{"compound": "bare W(110) slab", "system": "H2O adsorbed on a full inhibitor layer of pyrrole (bound by pyrrole → C4H4N* + ½ H2; 4.7 per nm²), 1.48 nm² of surface per supercell", "method": "transition-state theory on r²SCAN+rVV10", "remark": "this method missed its lab check on layers' densities and losses", "Arrhenius desorption activation energy of the intact molecule at 250 °C [eV]": 0.39, "log10 A (s⁻¹), molecular desorption, 250 °C": 15.2, "log10 of the rate coefficient for molecular desorption in s⁻¹ at 150 °C": 10.5, "log10 of the rate coefficient for molecular desorption in s⁻¹ at 250 °C": 11.4, "log10 of the rate coefficient for molecular desorption in s⁻¹ at 350 °C": 12.0, "log10 of the rate coefficient for molecular desorption in s⁻¹ at 450 °C": 12.4}
{"compound": "TiN(100) (clean surface)", "system": "reaction ZrCp(NMe2)3 → C11H22N3Zr* + H* (by C-H scission, with the H going to the surface's N; ZrCp(NMe2)3 = (cyclopentadienyl)tris(dimethylamido)zirconium), 1.16 nm² of surface per supercell", "method": "r²SCAN+rVV10", "remark": "crowded by its periodic images", "H–N separation at the saddle point for the bond that forms [Å]": 1.18, "dTS(C–H) of the bond cleaved in the reaction [Å]": 1.47, "lower bound on the magnitude of the imaginary vibrational frequency at the transition state [cm^-1]": 712}
{"compound": "amorphous HfO2 with 6.7×10¹⁴ OH/cm²", "system": "reaction Hf(NO3)4 → Hf(NO3)3* + NO3* at a full inhibitor layer of acetic acid (bound by AcOH + OH* → C2H3O2* + H2O; 6.7 per nm²), less one molecule per cell,, 1.19 nm² of surface per supercell", "method": "r²SCAN+rVV10", "remark": "not checked against measurements; one patch of a glass that a learned potential made", "ΔE_rxn (separated reactants → adsorbed products) [eV]": -0.65}
{"compound": "bare Ru(0001) slab", "system": "reaction Ru(EtCp)(dmpd) → C14H19Ru* + H* (by C-H scission; Ru(EtCp)(dmpd) = (2,4-dimethylpentadienyl)(ethylcyclopentadienyl)ruthenium) at a full inhibitor layer of ethanol (bound by EtOH → C2H5O* + ½ H2; 5.7 per nm²), less one molecule per cell,, surface cell area 1.57 nm², p = 10 Pa", "method": "transition-state theory on optB88-vdW//r²SCAN+rVV10", "remark": "not checked against measurements; the inhibitors move aside, over an unknown barrier; with estimated vibrations", "activation energy of the reaction from the adsorbed state, from the local Arrhenius slope at 250 °C [eV]": 1.31, "log10 of the forward rate constant from the adsorbed state (s⁻¹) at 250 °C": 1.3, "log10 of the reverse rate constant in s⁻¹ at 250 °C": 4.7, "log10 of the fraction of impinging molecules that react at 250 °C": -11.1}
{"compound": "amorphous InGaZnO4 with 6.9×10¹⁴ OH/cm²", "system": "reaction HfCp(NMe2)3 → Hf(C5H5)(NMe2)2* + NMe2* (with further changes of bonds; HfCp(NMe2)3 = (cyclopentadienyl)tris(dimethylamido)hafnium), surface cell area 1.16 nm², p = 10 Pa", "method": "transition-state theory on ωB97M-V//r²SCAN+rVV10", "remark": "r2SCAN+rVV10 missed its lab check on sticking probabilities; a lower path may exist; crowded by its periodic images; one patch of a glass that a learned potential made; other bonds change too; the product can fall back, so it assumes a further step that takes 1 s; the slab has a lower form; with estimated vibrations", "log10 of net reaction events per site per second at 150 °C, disregarding competing reactions": -14.1, "log10 of net reaction events per site per second at 250 °C, disregarding competing reactions": -11.4, "log10 of net reaction events per site per second at 350 °C, disregarding competing reactions": -9.5, "log10 of net reaction events per site per second at 450 °C, disregarding competing reactions": -9.4}
{"compound": "amorphous Al2O3 with 7.2 OH per nm²", "system": "reaction MoCl5 → MoCl4* + Cl* at a full inhibitor layer of 1,2-ethanedithiol (bound by ethanedithiol + OH* → C2H5S2* + H2O; 2.7 per nm²), 1.11 nm² cell", "method": "r²SCAN+rVV10", "remark": "not checked against measurements; one patch of a glass that a learned potential made; the slab has a lower form", "ΔE_rxn (separated reactants → adsorbed products) [eV]": -0.36}
{"compound": "native oxide of molybdenum, modeled as amorphous MoO3 with 4.1 OH per nm²", "system": "reaction O-H* + MoCl5 → O-MoCl4* + HCl at a full inhibitor layer of (dimethylamino)trimethylsilane (bound by SiMe3(NMe2) + H* → SiC3H9* + C2H7N; 2.7 per nm²), surface cell area 1.46 nm², p = 10 Pa", "method": "transition-state theory on rev-vdW-DF2//r²SCAN+rVV10", "remark": "not checked against measurements; a surface atom is drawn up, over an unknown barrier; from a constrained structure, not a true saddle; may be too low, as electrons probably enter the slab's coarsely sampled conduction band; one patch of a glass that a learned potential made; the true top may be higher; with estimated vibrations", "activation energy of the reaction from the adsorbed state, from the local Arrhenius slope at 400 °C [eV]": 0.38, "log10 of the forward rate constant from the adsorbed state (s⁻¹) at 400 °C": 10.3, "log10 of the fraction of impinging molecules that react at 400 °C": -3.7}
{"compound": "bare NiSi(010), in the setting Pnma, whose b is the shortest axis", "system": "reaction Ru(EtCp)2 → C14H17Ru* + H* (by C-H scission; Ru(EtCp)2 = bis(ethylcyclopentadienyl)ruthenium), 1.13 nm² cell, gas at 10 Pa", "method": "transition-state theory on optB88-vdW//r²SCAN+rVV10", "remark": "r2SCAN+rVV10 missed its lab check on sticking probabilities; a higher saddle may lie on the way; crowded by its periodic images; the adsorbed molecule has a nearly broken bond; the slab has a lower form; with estimated vibrations", "log10 of the forward rate constant from the adsorbed state (s⁻¹) at 250 °C": 4.0}
{"compound": "hydroxylated wurtzite ZnO(0001), with 5.6 bridging OH per nm²", "system": "reaction O-[C3H9Si]* + Ru(EtCp)2 → O-Ru(EtCp)* + [C3H9Si]EtCp (Ru(EtCp)2 = bis(ethylcyclopentadienyl)ruthenium) at a full inhibitor layer of (dimethylamino)trimethylsilane (bound by SiMe3(NMe2) + H* → SiC3H9* + C2H7N; 2.8 per nm²), 1.44 nm² cell", "method": "optB88-vdW//r²SCAN+rVV10", "remark": "not checked against measurements; from a constrained structure, not a true saddle; the polar slab has an unscreened field", "apparent activation energy relative to the separated reactants [eV]": 5.23, "surface reaction barrier starting from the adsorbed state [eV]": 5.89}
{"compound": "2×1 reconstruction of Si(100) with one OH and one H coadsorbed on each dimer and OH at the same end of every dimer in a row", "system": "reaction O-H* + Ru(tmm)(CO)3 → O-Ru(CO)3(tmm·H)* (Ru(tmm)(CO)3 = tricarbonyl(trimethylenemethane)ruthenium), 1.18 nm² of surface per supercell", "method": "optB88-vdW//r²SCAN+rVV10", "remark": "not checked against measurements", "ΔE_rxn (separated reactants → adsorbed products) [eV]": -0.73}
{"compound": "wurtzite CoO(0001) with 5.7 bridging OH per nm² (a model of cobalt's native oxide), carrying the product of O-H* + Mo(NMe2)4 → O-Mo(NMe2)3* + HNMe2", "system": "reaction Mo(NMe2)3* + H2 → MoH(NMe2)2* + HNMe2, 1.40 nm² of surface per supercell", "method": "optB88-vdW//r²SCAN+rVV10", "remark": "not checked against measurements; its electronic state is in doubt; the precursor's own reaction is doubtful; the reference surface relaxed to a lower form; this method nearly closes the oxide's gap", "ΔE_rxn (separated reactants → separated products) [eV]": 0.51}
{"compound": "SiO2 (amorphous, 4.1 surface F per nm²)", "system": "tetrakis(ethylmethylamido)hafnium adsorbed, 1.45 nm² of surface per supercell", "method": "HSE06-D3(BJ)//r²SCAN+rVV10", "remark": "not checked against measurements; one patch of a glass that a learned potential made; the slab has a lower form", "non-dissociative adsorption energy (negative if bound) [eV]": -1.27}
{"compound": "amorphous Si3N4 with 4.3 NH2 and 4.3 NH per nm²", "system": "reaction [C2H4S2]H* + Ru(EtCp)2 → [C2H4S2]Ru(EtCp)* + EtCpH (Ru(EtCp)2 = bis(ethylcyclopentadienyl)ruthenium) at a full inhibitor layer of 1,2-ethanedithiol (bound by ethanedithiol + NH2* → C2H5S2* + NH3; 3.4 per nm²), 1.16 nm² cell, gas at 10 Pa", "method": "transition-state theory on ωB97M-V//r²SCAN+rVV10", "remark": "not checked against measurements; crowded by its periodic images; its edge-sharing tetrahedra may be unusually reactive; one patch of a glass that a learned potential made; the reference layer relaxed to a lower form; the slab has a lower form; with estimated vibrations", "activation energy of the reaction from the adsorbed state, from the local Arrhenius slope at 250 °C [eV]": 2.09, "log10 of the forward rate constant from the adsorbed state (s⁻¹) at 250 °C": -6.5}
{"compound": "NiAl(110) (clean surface)", "system": "tricarbonyl(trimethylenemethane)ruthenium adsorbed, 0.92 nm² of surface per supercell", "method": "transition-state theory on optB88-vdW//r²SCAN+rVV10", "remark": "not checked against measurements; the adsorbed molecule has a nearly broken bond", "Arrhenius desorption activation energy of the intact molecule at 250 °C [eV]": 1.07, "log10 of the rate coefficient for molecular desorption in s⁻¹ at 150 °C": 6.7, "log10 of the rate coefficient for molecular desorption in s⁻¹ at 250 °C": 9.2, "log10 of the rate coefficient for molecular desorption in s⁻¹ at 350 °C": 10.8, "log10 of the rate coefficient for molecular desorption in s⁻¹ at 450 °C": 11.9}
{"compound": "unpassivated (111)-oriented CoSi2 with a terminal Si-Co-Si trilayer", "system": "MoCl5 adsorbed, 1.10 nm² of surface per supercell", "method": "r²SCAN+rVV10", "remark": "not checked against measurements; a lower, reacted state exists", "non-dissociative adsorption energy (negative if bound) [eV]": -3.38}
{"compound": "bare Co(0001)", "system": "MoCl5 adsorbed on a full inhibitor layer of butanal (bound by butanal → C4H7O* + ½ H2; 6.1 per nm²), 1.47 nm² cell", "method": "transition-state theory on optB88-vdW//r²SCAN+rVV10", "remark": "not checked against measurements; the adsorbed precursor is ionized, so this holds only at about one per cell; with estimated vibrations", "Arrhenius desorption activation energy of the intact molecule at 400 °C [eV]": 0.93, "log10 of the rate coefficient for molecular desorption in s⁻¹ at 250 °C": 7.9, "log10 of the rate coefficient for molecular desorption in s⁻¹ at 400 °C": 9.9, "log10 of the rate coefficient for molecular desorption in s⁻¹ at 550 °C": 11.1}